[In(CN)(H₂O)₆]²⁺ complex in water, pentagonal bipyramidal, singlet, ligand bound by 1 C; ligand, in any protonation state: cyanide | ωB97M-V/SMD//B3LYP-D4 with no outer waters | Wiberg bond order from In to the ligand's C: 0.65 | lowest Wiberg bond order from In to water: 0.24 | highest Wiberg bond order from In to water: 0.32